According to SevenNet-0 (machine-learned potential), the iron cobalt sulfide Fe3Co3S8 in R-3m, No. 166 (+1.5% biaxial strain parallel to (0001)) has a ΔE vs. the undeformed cell of 2.666 meV per atom and a half-trace of the in-plane stress tensor (compression negative) of 1.937 GPa. At the PET-MAD-S 1.6+D3(BJ) (machine-learned potential) level, the aluminum gallium antimonide AlGa3Sb4 in P-43m, No. 215 (+2.4% strain along [111], no Poisson relaxation) shows a ΔE vs. the undeformed cell of 5.194 meV per atom and a uniaxial stress (+ tensile, − compressive) of 2.352 GPa. At the CHGNet 0.3.0 (machine-learned potential) level, RuCoNi in P21/m (+1.5% biaxial strain in the (100) plane, other dimensions held) shows a ΔE vs. the undeformed cell of 8.115 meV per atom and a half-trace of the in-plane stress tensor (compression negative) of 6.771 GPa. At the GGA-PBEsol level, the lithium tin oxide Li8SnO6 in R-3, No. 148 (+2% biaxial strain parallel to (10-10)) shows a ΔE vs. the undeformed cell of 3.730 meV per atom and a half-trace of the in-plane stress tensor (compression negative) of 3.821 GPa. At the GFN1-xTB (tight binding) level, the indium gallium aluminum phosphide InGaAlP3 in Cm, No. 8 (+0.8% biaxial strain parallel to (100)) shows a ΔE vs. the undeformed cell of 1.212 meV per atom and a half-trace of the in-plane stress tensor (compression negative) of 1.065 GPa. According to SevenNet-0 (machine-learned potential), B2 ZnAu in Pm-3m, No. 221 (-2.4% biaxial strain parallel to (001)) has a ΔE vs. the undeformed cell of -0.952 meV per atom and a half-trace of the in-plane stress tensor (compression negative) of 0.311 GPa. According to PET-MAD-S 1.6 (machine-learned potential), the Au-Cu-Sn compound AuCu3Sn4 in Pmma, No. 51 (+1% biaxial strain parallel to (001)) has a ΔE vs. the undeformed cell of 1.505 meV per atom and a half-trace of the in-plane stress tensor (compression negative) of 1.203 GPa. At the MACE-MPA-0 (machine-learned potential) level, the hafnium zirconium oxide HfZrO4 in Pc, No. 7 (+2% (100) biaxial strain, out-of-plane dimension fixed) shows a ΔE vs. the undeformed cell of 12.87 meV per atom and a half-trace of the in-plane stress tensor (compression negative) of 7.915 GPa. At the Tersoff (force field) level, Ge5Si in P-3m1 (-1% biaxial strain in the (0001) plane) shows a ΔE vs. the undeformed cell of 2.678 meV per atom and a half-trace of the in-plane stress tensor (compression negative) of -1.965 GPa. At the GGA-PBE level, an isolated sheet of platinum sulfide PtS2 (ε_biax = +1.2% in plane) shows a ΔE vs. the undeformed cell of 3.458 meV per atom and an average in-plane stress σ2D (+ tensile, − compressive) of 1.283 N/m. According to GGA-PBEsol, HfSnO4 in Cmmm (-2.4% uniaxial strain along [001]) has a ΔE vs. the undeformed cell of 8.193 meV per atom and a uniaxial stress (+ tensile, − compressive) of -8.788 GPa. At the MACE-MPA-0 (machine-learned potential) level, the bismuth ruthenium oxide BiRuO3 in R3c, No. 161 (+0.8% biaxial strain parallel to (0001)) shows a ΔE vs. the undeformed cell of 1.105 meV per atom and a half-trace of the in-plane stress tensor (compression negative) of 1.726 GPa. According to LDA, CuPt-ordered AlGaAs2 (uniaxial strain ε = -2.25% along [0001]) has a ΔE vs. the undeformed cell of 4.738 meV per atom and a uniaxial stress (+ tensile, − compressive) of -2.992 GPa. At the AM05 level, ScNbC2 in R-3m (+1% biaxial strain in the (0001) plane) (remark: doubtful: it includes the strain energy of another functional's geometry) shows a ΔE vs. the undeformed cell of 8.480 meV per atom. At the MACE-MPA-0 (machine-learned potential) level, AlPO4 in P21 (+3% biaxial strain in the (010) plane) shows a ΔE vs. the undeformed cell of 5.461 meV per atom and a half-trace of the in-plane stress tensor (compression negative) of 1.800 GPa. At the PET-MAD-S 1.6 (machine-learned potential) level, the Au-Cu-Sn compound Au2CuSn3 in C2/m, No. 12 (-3.6% biaxial strain parallel to (100)) shows a ΔE vs. the undeformed cell of 22.42 meV per atom and a half-trace of the in-plane stress tensor (compression negative) of -4.799 GPa.